Simulation summary

PBE gives YBiSe3 (R3m) a net magnetization of 0.00 μB per atom.
r2SCAN gives Rb10Cd2O7 (R-3) a crystallographic density D_x of 4.03 g/cm³, a signed distance to the hull of all other phases (positive above) of 92 meV/atom and an E_coh per atom of 2.65 eV per atom.
rev-vdW-DF2 predicts that RbOH·H2O (Cmc2_1) has a volume of 11.6 Å³/atom.
r2SCAN+rVV10 with independent particles and HSE06's gap gives lead bismuth oxybromide (P4/mmm) (gap: HSE06, wavelength: 589, thickness: 500) a high-frequency dielectric constant ε_∞ in the independent-particle approximation of 5.71.
r2SCAN predicts that CaMgC (Pnma) has a net magnetization of 0.00 μB per atom.
r2SCAN gives ScCuZn (Amm2) a volume of 15.6 Å³/atom.
HSE06 predicts that CaSm2BeO5 (P2_12_12_1) has a volume of 11.8 Å³/atom.
r2SCAN+U predicts that Li3Fe2SnO6 (P-1) has a crystallographic density D_x of 4.95 g/cm³ and a signed distance to the hull of all other phases (positive above) of 37 meV/atom.
r2SCAN predicts that LuSbTe (P4/nmm) has a net magnetization of 0.00 μB per atom.
r2SCAN gives LaIrGe (I4_1md) a shear modulus of 27.9 GPa and an E of 77 GPa.
r2SCAN+U gives TiNb2O3 (P4/mmm) a ΔH_f of -2.40 eV per atom.
r2SCAN predicts that CsCl-type LuPd (Pm-3m) has a net magnetization of 0.00 μB per atom.
r2SCAN gives CoAlSe2 (I-42d) a volume of 21.7 Å³/atom.
PBE gives Ta3Re2Ir (P-3m1) (remark: metallic, and in good metals electrons carry most of the heat) a Debye sound velocity of 2.42 km/s, a max. P-wave velocity V_P over all directions of 4.85 km/s, a lowest elastic wave velocity along any direction of 1.71 km/s, a polycrystalline specific acoustic impedance ρv_L of 85.6 MRayl and a κ_min (Cahill, 300 K) of 0.71 W/(m·K).
HSE06 predicts that manganese trifluoride (C2/c) has a theoretical energy gap of 3.46 eV.
r2SCAN gives KPt2O4 (I4_1/a) (remark: the magnetic order is undecided) a maximum magnetic moment on an individual atom of 0.07 Bohr magnetons, a spontaneous magnetization of 0.04 T, an unsigned degree of spin polarisation at E_F of 16 % and an energy of the lowest non-ferromagnetic order relative to the ferromagnetic state of 0.0 meV per magnetic atom.
PBE predicts that magnesium tellurite (R-3) has a crystallographic density D_x of 3.76 g/cm³, a signed distance to the hull of all other phases (positive above) of 12 meV/atom and an E_coh per atom of 4.38 eV per atom.
PBE gives Rh2Te (Fm-3m) a volume of 18.5 Å³/atom.
r2SCAN+U gives BaMgCo4O7 (Imm2) a maximum magnetic moment on an individual atom of 2.73 Bohr magnetons, a spontaneous magnetization of 0.14 T and an energy of the lowest non-ferromagnetic order relative to the ferromagnetic state of -124 meV per magnetic atom.
PBE gives LaIrPtSnGe (P4/nmm) a ΔH_f of -0.86 eV per atom.
r2SCAN predicts that ScBeP (P6_3/mmc) has a crystallographic density D_x of 3.43 g/cm³, a signed distance to the hull of all other phases (positive above) of 110 meV/atom, an E_coh per atom of 4.76 eV per atom and an electronic DOS g(E_F) of 0.20 per eV per atom.
r2SCAN predicts that LaMnSi (P4/nmm) has a volume of 22.2 Å³/atom.
r2SCAN gives Li2Ag2IrO4 (P4_2/m) a maximum magnetic moment on an individual atom of 1.08 Bohr magnetons, a spontaneous magnetization of 0.00 T and an energy of the lowest non-ferromagnetic order relative to the ferromagnetic state of -47 meV per magnetic atom.
r2SCAN+rVV10 predicts that LaAcCr2O6 (P4_2/mnm) has a maximum magnetic moment on an individual atom of 2.30 Bohr magnetons, a spontaneous magnetization of 0.00 T and an energy of the lowest non-ferromagnetic order relative to the ferromagnetic state of -121 meV per magnetic atom.
r2SCAN predicts that rhenium(IV) fluoride (Cmce) has a net magnetization of 0.00 μB per atom.
HSE06 gives CsCd4Sb3 (Cmcm) a theoretical E_g^dir of 0.11 eV.
HSE06 gives strontium dibromide (Pbcn) a theoretical energy gap of 5.77 eV.
r2SCAN+rVV10 predicts that Rb2Bi2(SeO3)3F2 (Cm) has a shear modulus of 21 GPa and an E of 55 GPa.
r2SCAN gives YTi3N5 (Cm) a volume of 12.6 Å³/atom.
r2SCAN gives BaPr2NiO5 (Immm) (remark: 4f moments left out) a maximum magnetic moment on an individual atom of 1.55 Bohr magnetons, a spontaneous magnetization of 0.00 T and an energy of the lowest non-ferromagnetic order relative to the ferromagnetic state of -79 meV per magnetic atom.
r2SCAN+rVV10 gives RbLiSb2O6 (R-3) a crystallographic density D_x of 5.22 g/cm³, a signed distance to the hull of all other phases (positive above) of 29 meV/atom and an E_coh per atom of 4.34 eV per atom.
diffusion Monte Carlo on cohesion (with LDA's fixed nodes) gives SiOCl2 (P-1) a DMC cohesive energy of 4.59 eV per atom.